compound & space group & method & remark & magnetic moment [μB per atom] \\
\hline
monoclinic InCs$_2$AsTe & C2/m & r2SCAN+rVV10 & - & 0.00 \\
trigonal Ca$_2$O$_2$Cl$_2$ & P$\bar{3}$m1 & r2SCAN+rVV10 & - & 0.00 \\
VTcN4H4 & Pmma & r2SCAN+rVV10 & - & 0.00 \\
tetragonal lithium magnesium orthosilicate & I$\bar{4}$ & DFT-r2SCAN & - & 0.00 \\
Li13Cr3Mn2Si10HF10 & P4mm & DFT-r2SCAN & the magnetic order is undecided & 0.04 \\
rhombohedral aluminum perrhenate & R3m & r2SCANh & - & 0.00 \\
Fe2TiO5 & Cmc21 & r2SCAN+U & - & 0.00 \\
monoclinic K$_3$TeSeSCl & Pm & r2SCAN+rVV10 & - & 0.00 \\
orthorhombic LN & Pnma & DFT-HSE06 & - & 0.00 \\
tetragonal Al$_{20}$Rh$_5$YSr$_4$Si$_{10}$ & P4/m & DFT-r2SCAN & - & 0.00 \\
orthorhombic lead vanadium oxide (PbV$_2$O$_5$) & Pmmn & r2SCAN+U & - & 0.00 \\
Cs$_{5}$RbIn$_{2}$Bi$_{2}$As$_{2}$ & C2/m, monoclinic & r2SCAN+rVV10 & - & 0.00 \\
KTiO(NO3)3 & P21 & r2SCAN+rVV10 & - & 0.00 \\
tetragonal Cr$_2$SiO$_5$ & I4$_1$/amd & DFT-r2SCAN & - & 0.00 \\
cubic barium vanadium tungsten oxide (Ba$_2$VWO$_6$) & Fm$\bar{3}$m & r2SCAN+U & - & 0.00 \\
cubic iron indium oxide (FeIn$_3$O$_6$) & Ia$\bar{3}$ & r2SCAN+U & - & 0.00 \\